Calculations on Li3TcO4 (space group Pmmn, #59) with r2SCAN yield a formation energy of -2.02 eV/atom.
Calculations on Ti3Co2Zn3 (space group P-62m, #189) with r2SCAN yield a formation energy of -0.27 eV/atom.
With r2SCAN, we obtain for SrPd2Si (space group Cmcm) a formation energy of -0.79 eV/atom.
Calculations on antifluorite Ca2Sn with r2SCAN yield a formation energy of -0.76 eV/atom.
Calculations on LaPd5As (space group P4/mmm, #123) with r2SCAN yield a formation energy of -0.64 eV/atom.
With r2SCAN, we obtain for CeAgGe (space group P6_3mc, #186) a formation energy of -0.65 eV/atom.
With r2SCAN, we obtain for PtAl4Si (space group R-3m) a formation energy of -0.49 eV/atom.
Calculations on KInPu2Cl8 (space group P2/m, #10) with r²SCAN+U yield a formation energy of -2.13 eV/atom.